r2SCAN with the RPA's correction predicts that a neutral Cu vacancy in Sc4Cu3Ag (space group Im-3m) has a V_Cu formation energy (RPA-corrected) of 1.40 eV.